Calculated properties

compound, space group, system, functional, magnetic moment [μB/atom]
NiAs-type chromous sulfide, -, same cell size and shape as NbS, WC, 1.51
MnCo, Pm-3m, +1.5% uniaxial strain along [001], WC, 1.99